DFT results

r2SCAN meta-GGA run on Y2Ru3RhSi4 in P-4m2, tetragonal finished: reflectance (450 nm) = 42 %, reflectance (550 nm) = 47 %, reflectance (633 nm) = 48 %, reflectance (650 nm) = 47 %
r2SCAN meta-GGA run on PdPt3Sb8 in R-3 finished: colour CIELAB (L*) = 81, colour CIELAB (a*) = 0.00, colour CIELAB (b*) = -1, colour CIELAB (C*) = 1
r2SCAN meta-GGA run on Y6PSe2S3 in C2/m, monoclinic finished: bulk modulus = 90 GPa
r2SCAN meta-GGA run on NiPdGe2 in Pmn21 finished: resistivity times mean free path along worst axis = 17.9 ×10⁻¹⁶ Ω m²
r2SCAN+rVV10 run on C10H8N14O10 in P-1 finished: electrons per atom (filled shells, N 2p) = 2.8, band centre from the valence band top (filled shells, N 2p) = -5.45 eV
r2SCAN+rVV10 run on RbNI in P21/c finished: energy above hull = 49 meV/atom, cohesive energy = 3.47 eV/atom, density = 2.78 g/cm³, formation energy with spin-orbit coupling = -1.098 eV/atom
r2SCAN+U run on MgFe2F6 in Pnnm, orthorhombic finished: largest spin moment within a sphere = 3.46 μB, mean spin splitting in the top 1 eV of filled states = 0.010 eV, mean spin splitting in the bottom 1 eV of empty states = 0.007 eV, best other order less best altermagnet = 0.1 meV per magnetic atom
r2SCAN meta-GGA run on ScZr6In in P-6m2 finished: width of hyperbolic range = 0.00 eV, mean interband ε2 from 800 to 2500 nm = 57
r2SCAN+rVV10 run on Sr4P2O in P21/m, monoclinic finished: mean electron effective mass = 0.27 m_e
r2SCAN+rVV10 run on RhIrTe4 in P2/m, monoclinic finished: shear modulus = 25.6 GPa, Young's modulus = 67.3 GPa, Poisson ratio = 0.32, density = 9.22 g/cm³, hydrostatic bulk modulus = 55.5 GPa, universal anisotropy index = 1.3
HSE06 hybrid DFT run on C12H16O2 in P21/c, monoclinic finished: computed least direct gap = 5.10 eV, computed band gap with spin-orbit coupling = 5.06 eV
r2SCAN+rVV10 run on In2ZrF6 in C2/m finished: hydrostatic bulk modulus = 16.9 GPa
r2SCAN+rVV10 run on Ba2AuGa in R3m, rhombohedral finished: log moment slope with log volume = -4.50, hydrostatic bulk modulus = 13.6 GPa
r2SCAN meta-GGA run on BaMgCdF6 in Imma, orthorhombic finished: nearest neighbours (Mg–F) = 1.95 Å, nearest neighbours (Cd–F) = 2.22 Å, nearest neighbours (Ba–F) = 2.66 Å
r2SCAN meta-GGA run on CuZnF6 in P-31c finished: magnetisation = 0.13 T, spin polarisation at Fermi level = 100 %
r2SCAN meta-GGA run on Cu2HfGa in Fm-3m, cubic finished: plasma frequency = 5.97 eV, rms Fermi velocity = 8.61 ×10⁵ m/s, resistivity times mean free path = 11.9 ×10⁻¹⁶ Ω m²
r2SCAN meta-GGA run on M'-gadolinium orthotantalate finished: electron density of states mass = 3.7 m_e, effective density of conduction states at 300 K = 1.8e+20 per cm³, distance to the next conduction band of its spin = 0.10 eV, hole mass = 2.4 m_e, hole density of states mass = 2.4 m_e, effective density of valence states at 300 K = 9.2e+19 per cm³
r2SCAN shifted to the HSE06 gap with spin–orbit coupling run on RbPbAs in P63mc, hexagonal finished: refractive index at 589 nm (across c) = 3.80, refractive index at 589 nm (along c) = 2.74
r2SCAN meta-GGA run on RuMo2Se4 in P1 finished: formation energy = -0.63 eV/atom
r2SCAN meta-GGA run on NbNiRuZn in F-43m, cubic finished: magnetisation = 0.15 T, spin polarisation at Fermi level = 12 %
r2SCAN+U run on CoMn5(PO4)6 in P1 finished: elastic constant (C44) = 63.0 GPa, elastic constant (C55) = 60.2 GPa, elastic constant (C66) = 25.0 GPa, elastic constant (C14) = 2.7 GPa, elastic constant (C15) = -4.2 GPa, elastic constant (C16) = -15.7 GPa
r2SCAN meta-GGA run on FeCo5 in Cmmm, orthorhombic finished: site moments (Fe) = 2.95 μB
r2SCAN shifted to the HSE06 gap run on RbNdMo2O8 in Pbcn finished: refractive index at long wavelengths = 1.91, electronic permittivity = 3.65, refractive index at 589 nm = 1.95, birefringence at long wavelengths = 0.018, birefringence at 589 nm = 0.017, Abbe number = 30
r2SCAN meta-GGA run on Cu2InGa3 in P-4m2, tetragonal finished: colour CIELAB (L*) = 88, colour CIELAB (a*) = -3, colour CIELAB (b*) = -6, colour CIELAB (C*) = 7
r2SCAN meta-GGA run on ZrFeRuSn in F-43m finished: volume = 16.5 Å³/atom
r2SCAN+rVV10 run on yttrium tritelluride in Cmcm, orthorhombic finished: mean Bader charge (Y) = 1.82 e, mean Bader charge (Te) = -0.61 e
r2SCAN meta-GGA run on Rh6Zn5Sn in Cmmm, orthorhombic finished: volume = 13.8 Å³/atom
r2SCAN+U run on Na2Cu2(P2O7)F2 in C2/c, monoclinic finished: quadrupole coupling size (Cu) = 107 MHz, highest NQR line (Cu) = 54.5 MHz, field gradient Vzz (P) = 5.74 ×10²¹ V/m², field gradient's asymmetry (P) = 0.72, field gradient Vzz (F) = 8.50 ×10²¹ V/m², field gradient's asymmetry (F) = 0.21
r2SCAN meta-GGA run on MgNiBi in P4/nmm finished: volume = 19.7 Å³/atom
r2SCAN meta-GGA run on La2Au3ZnGa4 in P-4m2, tetragonal finished: plasma frequency = 4.89 eV, rms Fermi velocity = 6.81 ×10⁵ m/s, resistivity times mean free path = 14.5 ×10⁻¹⁶ Ω m², lowest plasma frequency = 3.99 eV, highest plasma frequency = 5.29 eV, resistivity times mean free path along best axis = 12.5 ×10⁻¹⁶ Ω m²
r2SCAN meta-GGA run on NbRh5Zn2 in I4/mmm, tetragonal (remark: metallic, and in good metals electrons carry most of the heat) finished: bulk over shear modulus = 2.06, longitudinal sound speed = 5.84 km/s, transverse sound speed = 3.17 km/s, mean sound speed = 3.54 km/s, Debye temperature = 438 K, minimum lattice thermal conductivity = 1.2 W/(m K)
r2SCAN+rVV10 run on InBi4 in C2/m finished: electrons per atom (filled shells, In 5s) = 1.4, band centre from the Fermi level (filled shells, In 5s) = -4.82 eV, electrons per atom (filled shells, In 5p) = 1.7, electrons per atom (filled shells, Bi 6s) = 1.9, band centre from the Fermi level (filled shells, Bi 6s) = -10.88 eV, electrons per atom (filled shells, Bi 6p) = 3.1